{"formula": "initially bare Ge(100), with buckled dimers (p(2×2)), then modified (added HBr: 1.6 per nm²)", "case": "recoil ejection of Br from the surface, kick along the outward normal to the Br atom, which has 1 Br-Ge bond to the surface and is outermost, 1.28 nm² cell at 0 K, one trajectory after a recoil of 3.871 eV", "xc": "r²SCAN molecular dynamics", "greatest force pulling the Br back [eV/Å]": 1.96, "rise of the Br at the greatest force [Å]": 0.72, "angle of its flight from the normal (as the Br comes clear) [degrees]": 18, "kinetic energy of its lateral motion (as the Br comes clear) [eV]": 0.05, "kinetic energy of the slab (as the Br comes clear) [eV]": 0.16, "largest displacement in the slab (as the Br comes clear) [Å]": 0.61}